{"formula": "amorphous AlF3", "case": "reaction Al* + 3 F* → Al vacancy + AlF3(g) at a top Al atom (originally bonded to 5 F), 1.39 nm² surface cell", "xc": "rev-vdW-DF2//r2SCAN+rVV10", "remark": "not checked against measurements; one site of one small amorphous model", "energy change on desorption of the etch product [eV]": 3.69}
{"formula": "fluorinated monoclinic HfO2(-111), with 18.3 F per nm²", "case": "reaction Hf(CH3CN)2* + 4 F* → Hf vacancy + HfF4(CH3CN)2(g) at a top Hf atom (originally bonded to already come out onto the surface, 6.3 Å from its site, and has 6 F), in a rebuilt form of the surface, 1.31 nm² cell", "xc": "rev-vdW-DF2//r2SCAN+rVV10", "remark": "not checked against measurements; the surface has many rebuilt forms, and lower ones may exist; the surface is metastable, as it has a lower form", "energy change on desorption of the etch product [eV]": 3.56}
{"formula": "fluorinated α-Al2O3(0001), with 15.3 F per nm²", "case": "reaction Al(DME)* + 3 F* → Al vacancy + AlF3(DME)(g) (DME = 1,2-dimethoxyethane) at a top Al atom (originally bonded to 3 O and 3 F), 1.37 nm² cell", "xc": "r2SCAN+rVV10", "remark": "not checked against measurements; a state may be metastable", "energy change on desorption of the etch product [eV]": 2.92}